First-principles data

crystal & space group & case & method & remark & electron effective mass [electron masses] & experimental value \\
\hline
PbZrO3 & P4mm & -1% biaxial strain in the (001) plane & PW91 & - & 0.33 & - \\
zinc(II) oxide & - & - & TPSS & - & 0.13 & electron mass = 0.28 m_e (hexagonal (C6v), single crystal) \\
AuAlF$_{4}$ & Cmmm, orthorhombic & fixed AgAlF$_{4}$ cell & PBEsol & - & 0.67 & - \\
zinc-blende germanium carbide & F$\bar{4}$3m, cubic & +3% isotropic strain within the (001) plane & LDA & - & 0.34 & - \\
PbHgSeTe & R3m, rhombohedral & - & LDA & - & 0.09 & - \\
HgZn5Se6 & Pm & -1% biaxial strain in the (001) plane & r2SCAN & - & 0.10 & - \\
KBiZr$_{2}$O$_{6}$ & P4/mmm, tetragonal & - & mBJ & - & 0.61 & - \\
MgZn$_{5}$O$_{6}$ & Cm, monoclinic & +1.6% isotropic strain within the (001) plane & LDA & - & 0.18 & - \\
w-boron nitride & P6$_{3}$mc, hexagonal & - & GFN1-xTB (tight binding) & doubtful & 1.34 & - \\
Cd$_{2}$ZnO$_{3}$ & Imm2, orthorhombic & - & r2SCAN & doubtful: the gap is so narrow that the bands may be inverted & 0.06 & - \\
Mg$_{3}$Zn$_{5}$O$_{8}$ & Pm, monoclinic & - & PBEsol & - & 0.24 & - \\
Li$_{2}$Co$_{3}$TaO$_{8}$ & R$\bar{3}$m, rhombohedral & -1% strain applied along the [0001] axis & PBEsol & - & 2.23 & - \\
Ba$_{2}$Hf$_{2}$O$_{5}$S & I4/mmm, tetragonal & -1.5% strain applied along the [110] axis & PBE & - & 0.43 & - \\
Be$_{2}$MgZn$_{2}$O$_{5}$ & Cm, monoclinic & -3% isotropic strain within the (001) plane & PBEsol & - & 0.35 & - \\
KCa4AsO3 & P-6m2 & -2% biaxial strain in the (10-10) plane & PBE & - & 0.40 & - \\
InScN$_{2}$ & I$\bar{4}$2d, tetragonal & - & LDA & - & 0.49 & - \\
SrAg2O2 & I41/amd & - & r2SCAN & - & 0.87 & - \\
W$_{3}$MoTe$_{8}$ & Pmm2, orthorhombic & +1.5% isotropic strain within the (010) plane & PBE & doubtful & 1.02 & - \\
K4ZnP2 & C2221 & - & LDA & - & 0.25 & - \\
Cd$_{2}$Zn$_{3}$S$_{3}$Se$_{2}$ & R3m, rhombohedral & +1.6% biaxial strain parallel to (0001), zero out-of-plane strain & WC & - & 0.12 & - \\
GeSi7C8 & Pm & on the lattice of SnSi7C8 & TPSS & - & 0.35 & - \\
ScBN$_{2}$ & P3m1, trigonal & fixed InBN$_{2}$ cell & PBEsol & doubtful & 1.17 & - \\
Zn$_{3}$SSe$_{2}$ & Imm2, orthorhombic & - & PBEsol & - & 0.11 & - \\
Sn3TeSSe4 & Cm & - & PBEsol & - & 0.27 & - \\
yttrium orthoniobate & P$\bar{4}$m2, tetragonal & - & AM05 & doubtful & 0.60 & - \\
Cs2FBr & P4/mmm & - & PBEsol & - & 0.41 & - \\
HgZn$_{5}$S$_{6}$ & P3m1, trigonal & - & PBE+D3 & - & 0.15 & - \\
ScAl5N6 & C2/m & +2% uniaxial strain along [010], other dimensions held & mBJ & - & 0.63 & - \\
Sn4S5Se3 & Cm & -0.8% biaxial strain in the (001) plane & PBEsol & - & 0.32 & - \\
ZnSnO2 & P4mm & - & PBE+D3(BJ) & doubtful & 0.32 & - \\
WSSe & Cm, monoclinic & +0.8% isotropic strain within the (100) plane & GFN1-xTB (tight binding) & - & 0.62 & - \\
Mo2SSe3 & P-6m2 & -1.5% biaxial strain in the (0001) plane & SCAN & - & 0.59 & - \\